DFT results

## trigonal CuZnO2 [P3m1]
SevenNet-0 (machine-learned potential) results
ΔH_f: -0.95 eV per atom

## SnGe3O8 [R-3]
TPSS results
remark: doubtful: it includes the strain energy of another functional's geometry
ΔH_f: -1.56 eV per atom

## orthorhombic CoCu3 [Pmm2]
vdW-DF results
remark: doubtful: it includes the strain energy of another functional's geometry
ΔH_f: 0.19 eV per atom

## monoclinic P2SiWO8 [Pm]
PBE results
remark: doubtful: it includes the strain energy of another functional's geometry
ΔH_f: -1.71 eV per atom